Calculated properties

Ni2CuAl3 (P21/m), neutral Ni vacancy (site 1 of 2), 24-atom cell, from the pure elements
functional: PET-OMat-S (machine-learned potential)
formation energy: 1.23 eV

zincblende HgSe, Cu-on-Hg substitution, 1/16 substitution
functional: r²SCAN
a: 6.136 angstrom
mean dopant–neighbour distance over the 4 closest atoms: 2.406 angstrom
volume change per atom: -2.679 %